{"formula": "gas-phase reaction SnCl3(OH) → SnCl3 + OH", "xc": "a collision-limit estimate on r2SCAN-D4//PBE0-D3(BJ)", "remark": "not checked against measurements", "upper bound on log10(k∞/s⁻¹) at 200 °C": -20.1, "upper bound on log10(k∞/s⁻¹) at 300 °C": -13.6, "upper bound on log10(k∞/s⁻¹) at 400 °C": -9.0}